Calculated properties

With RPBE//rev-vdW-DF2, we obtain for the reaction Ir(MeCp)(cod)* → Ir(MeCp)* + cod* on Ir(100) (cod: 1,5-cyclooctadiene) (remark: the path may rise further; only an estimate, as no saddle converged) an activation energy from the adsorbed reactant of 2.13 eV and a transition-state level on the energy profile, with the gas-phase reactant as zero of 2.22 eV.